Pb2SnHg2Se5 (I4mm); N12; density of states within about 0.2 eV of the Fermi level: 0.233 states/eV per atom
LaNiRuSn2 (P4/nmm); DFT (r2SCAN); density of states within about 0.2 eV of the Fermi level: 0.532 states/eV per atom
WNi₄ intermetallic (No. 87); hybrid DFT (HSE06); density of states within about 0.2 eV of the Fermi level: 0.520 states/eV per atom
NbFeIrNi (Pmmm), -4.5% biaxial strain in the (001) plane; SCAN+rVV10; density of states within about 0.2 eV of the Fermi level: 0.457 states/eV per atom; mean Fermi velocity: 4.588 10⁵ m/s; spin polarisation near the Fermi level: -46.50 %; largest spin moment on one atom: 1.945 μB
lanthanum tin selenide La₄SnSe₃ (No. 139), -2.25% uniaxial strain along [110]; hybrid DFT (HSE06); density of states within about 0.2 eV of the Fermi level: 0.330 states/eV per atom
C15 ZrCo2 (Fd-3m), +1.5% biaxial strain in the (001) plane, other dimensions held; r2SCAN-L; density of states within about 0.2 eV of the Fermi level: 1.342 states/eV per atom; energy relative to the unstrained cell: 7.036 meV/atom; mean in-plane stress, positive in tension: 6.106 GPa
TiCo7 (P-6m2); DFT (r2SCAN) (remark: doubtful); density of states within about 0.2 eV of the Fermi level: 0.893 states/eV per atom; spin polarisation near the Fermi level: -69.71 %; shear modulus (Hill average): 31.03 GPa; Young's modulus (Hill average): 88.62 GPa; elastic constant C11: 258.9 GPa; elastic constant C12: 247.2 GPa
Sr₃Zn₂Sn₂ intermetallic (No. 71), +3% biaxial strain in the (001) plane; DFT-PBEsol; density of states within about 0.2 eV of the Fermi level: 0.387 states/eV per atom; energy relative to the unstrained cell: 12.05 meV/atom; mean in-plane stress, positive in tension: 2.204 GPa
RhCo6Pt (P-6m2); hybrid DFT (HSE06); density of states within about 0.2 eV of the Fermi level: 0.331 states/eV per atom; spin polarisation near the Fermi level: -43.33 %; largest spin moment on one atom: 2.189 μB
Ru₃Pt₂NiAl₂ intermetallic (No. 123), +5.4% shear strain between [001] and [110]; LAK; density of states within about 0.2 eV of the Fermi level: 0.929 states/eV per atom
RuCo₂Pt₅Ni₂ intermetallic (No. 10); PBEsol+SOC; density of states within about 0.2 eV of the Fermi level: 1.292 states/eV per atom; largest spin moment on one atom: 1.792 μB; largest orbital moment on one atom, in size: 0.077 μB
zinc aluminum boride ZnAl₂B₆ (No. 191), on the lattice of MgAl2B6; WC; density of states within about 0.2 eV of the Fermi level: 0.104 states/eV per atom
Sr5Ag (P4/mmm), -1% biaxial strain in the (100) plane; DFT-PBEsol; density of states within about 0.2 eV of the Fermi level: 0.902 states/eV per atom; energy relative to the unstrained cell: 1.125 meV/atom; mean in-plane stress, positive in tension: -0.430 GPa
Mo₃Nb₃SiGe (No. 146); DFT (r2SCAN); density of states within about 0.2 eV of the Fermi level: 0.361 states/eV per atom; shear modulus (Hill average): 120.2 GPa; Young's modulus (Hill average): 305.6 GPa; elastic constant C11: 379.5 GPa; elastic constant C12: 140.2 GPa; elastic constant C13: 150.5 GPa
Ag₃In₄ intermetallic (No. 166); r2SCAN-L (remark: doubtful: the k-mesh, or the interpolation on it, may be too coarse); density of states within about 0.2 eV of the Fermi level: 0.350 states/eV per atom
Ni₂CuAl intermetallic (No. 123); LDA+SOC; density of states within about 0.2 eV of the Fermi level: 0.263 states/eV per atom
NiAgSn2 (P21/m), -1.5% uniaxial strain along [010]; DFT-PBEsol; density of states within about 0.2 eV of the Fermi level: 0.378 states/eV per atom; energy relative to the unstrained cell: 0.113 meV/atom; uniaxial stress, positive in tension: -0.255 GPa
lead oxide PbO₂ (No. 141); optPBE-vdW; density of states within about 0.2 eV of the Fermi level: 0.560 states/eV per atom
uranium copper arsenide UCuAs₂ (No. 129); optB88-vdW; density of states within about 0.2 eV of the Fermi level: 1.498 states/eV per atom; spin polarisation near the Fermi level: 79.10 %; largest spin moment on one atom: 2.001 μB
Pt₄Au₃Sn intermetallic (No. 139); hybrid DFT (HSE06); density of states within about 0.2 eV of the Fermi level: 0.273 states/eV per atom
lanthanum zinc aluminum silicide LaZnAl₂Si (No. 107); optB86b-vdW; density of states within about 0.2 eV of the Fermi level: 0.497 states/eV per atom
YPd2Al3 (P6/mmm); DFT-PBEsol; density of states within about 0.2 eV of the Fermi level: 0.422 states/eV per atom; shear modulus (Hill average): 70.12 GPa; Young's modulus (Hill average): 176.9 GPa; elastic constant C11: 201.3 GPa; elastic constant C12: 70.47 GPa; elastic constant C13: 80.55 GPa
Fe₄Mn₂SiGe (No. 123); DFT (r2SCAN) (remark: doubtful: it relaxed to a cell whose proportions differ from the given one's by over 8%); density of states within about 0.2 eV of the Fermi level: 0.661 states/eV per atom; spin polarisation near the Fermi level: -2.54 %; shear modulus (Hill average): 68.62 GPa; Young's modulus (Hill average): 179.7 GPa; elastic constant C11: 306.1 GPa; elastic constant C12: 4.62 GPa
zirconium carbide Zr₅C₄ (No. 166); DFT-PBEsol; density of states within about 0.2 eV of the Fermi level: 0.406 states/eV per atom
UNi₄Al intermetallic (No. 216), +3% biaxial strain in the (001) plane, other dimensions held; DFT (r2SCAN); density of states within about 0.2 eV of the Fermi level: 1.362 states/eV per atom; energy relative to the unstrained cell: 27.90 meV/atom; mean in-plane stress, positive in tension: 10.39 GPa
Fe2P-type Pd₂Si, -3% biaxial strain in the (11-20) plane, other dimensions held; TM; density of states within about 0.2 eV of the Fermi level: 0.195 states/eV per atom
strontium ruthenium oxide Sr₃RuO₆ (No. 12); DFT (LDA); density of states within about 0.2 eV of the Fermi level: 0.573 states/eV per atom
Ir₃V₃Ge₂Si (No. 189), on the lattice of Nb3Ir3Ge2Si; DFT-PBEsol; density of states within about 0.2 eV of the Fermi level: 0.942 states/eV per atom; spin polarisation near the Fermi level: 47.57 %; largest spin moment on one atom: 1.300 μB
Ca2AgPd3Al4 (P-4m2), on the lattice of Sr2AgPd3Al4; DFT-PBEsol; density of states within about 0.2 eV of the Fermi level: 0.545 states/eV per atom
V₂CoGa intermetallic (No. 71), +1.12% shear strain between [001] and [010]; vdW-DF2; density of states within about 0.2 eV of the Fermi level: 1.099 states/eV per atom; mean Fermi velocity: 2.331 10⁵ m/s; energy relative to the unstrained cell: 0.349 meV/atom; shear stress: 0.775 GPa
SrB₂PbSe₆ (No. 148); DFT-PBEsol; density of states within about 0.2 eV of the Fermi level: 0.228 states/eV per atom
VPtS2Se2 (Pm); rVV10+SOC; density of states within about 0.2 eV of the Fermi level: 0.328 states/eV per atom; largest spin moment on one atom: 1.064 μB; largest orbital moment on one atom, in size: 0.011 μB